Calculated properties

hexagonal zinc telluride [P63mc], biaxial ε_∥ = -0.75%, (10-10) plane
functional: PET-MAD-S 1.6 (machine-learned potential)
energy relative to the unstrained cell: 0.880 meV/atom
mean in-plane stress, positive in tension: -0.679 GPa